Formula	Case	Method	Remark	Shift of the vacuum level from the unmodified surface (against the potential deep in the slab) [eV]
initially bare 4H-SiC(11-20), after adsorbing 1.9 I per nm²	1.07 nm² cell	r2SCAN+rVV10	this method missed its lab check on level shifts	-0.15
MgO(111) (hydroxylated, initial bridging OH: 13.1 nm⁻², OH replaced by F: 6.6 nm⁻²)	0.92 nm² cell	rev-vdW-DF2//r2SCAN+rVV10	-	1.77
monolayer H-terminated Si(110) (one H per top Si atom) after uptake of a further 9.6 H atoms per nm²	1.25 nm² cell	HSE06//r2SCAN+rVV10	a rebuilt layer, which a real surface needn't reach; r2SCAN+rVV10 missed its lab check on level shifts	0.09
Br adsorbed on clean InP(110), coverage 1.4 nm⁻²	1.47 nm² cell	rev-vdW-DF2//r2SCAN+rVV10	r2SCAN+rVV10 missed its lab check on level shifts	0.37
Ge(111), with one H on each top Ge atom, after replacing 4.8 H per nm² by Cl	1.25 nm² cell	r2SCAN+rVV10	this method missed its lab check on level shifts	1.37
initially bare rutile SnO2(110), after replacing 4.7 O per nm² by 2 F each	1.29 nm² cell	r2SCAN+rVV10	sensitive to the slab's thickness	1.60
hydroxylated monoclinic ZrO2(001), with 7.5 bridging OH per nm², after replacing 5.6 OH per nm² by F	1.07 nm² cell	rev-vdW-DF2//r2SCAN+rVV10	-	0.83
fluorinated TiO₂(anatase)(101), 5.2 terminal / 5.2 bridging F per nm², with 3.4 O per nm² replaced by 2 F each	1.16 nm² cell	rev-vdW-DF2//r2SCAN+rVV10	a rebuilt layer, which a real surface needn't reach	0.10
restructured amorphous SiO₂ surface bearing OH groups following uptake of 5.5 HF per nm²	1.45 nm² cell	r2SCAN+rVV10	a rebuilt layer, which a real surface needn't reach; one patch of a glass that a learned potential made	0.66
previously adsorbate-free (110) face of GaAs loaded with 2.2 HCl per square nanometer	1.35 nm² cell	RPBE//r2SCAN+rVV10	r2SCAN+rVV10 missed its lab check on level shifts	0.67
GaN(0001) with 5.7 × 10¹⁴ HF/cm² adsorbed on an initial termination of 75% Ga–OH and 25% Ga–H₂O	1.05 nm² cell	r2SCAN+rVV10	a rebuilt layer, which a real surface needn't reach; the polar slab has an unscreened field; the starting surface has a lower form	0.81
β-Si3N4(10-10) with 4.5 NH2 and 4.5 NH per nm², after replacing 0.8 NH2 per nm² by Cl	1.32 nm² cell	rev-vdW-DF2//r2SCAN+rVV10	-	0.31
diamond (100) surface, initially bare with (2×1) symmetric dimers, with 19.8 × 10¹⁴ Cl atoms/cm² adsorbed	1.01 nm² cell	rev-vdW-DF2//r2SCAN+rVV10	a rebuilt layer, which a real surface needn't reach; r2SCAN+rVV10 missed its lab check on level shifts; r2SCAN+rVV10's magnetism here may be an artefact	-0.01
initially bare amorphous InGaZnO₄ surface after substitution of 2 Cl for each of 6.0 O atoms per nm²	1.16 nm² cell	r2SCAN+rVV10	a rebuilt layer, which a real surface needn't reach; one patch of a glass that a learned potential made	1.41
initially bare Si₀.₅Ge₀.₅(100)-p(2×2) with buckled dimers after adsorption of 19.6 O per nm²	1.23 nm² cell	r2SCAN+rVV10	a rebuilt layer, which a real surface needn't reach; one random arrangement of the alloy; this method missed its lab check on level shifts	-0.08
initially bare rutile GeO2(110), after replacing 2.8 O per nm² by 2 Br each	1.07 nm² cell	rev-vdW-DF2//r2SCAN+rVV10	sensitive to the slab's thickness	-0.28